Simulation summary

With DFT-r2SCAN, we obtain for Hf on La's site next to interstitial H in hexagonal La2O3 (P-3m1) (charge +2, C1 symmetry, further mode above the host's phonon bands: the 2nd highest of 2, largest on an O with 1 H, 1 Hf, 3 La and 4 O as neighbours) a harmonic frequency ω of 564 cm⁻¹.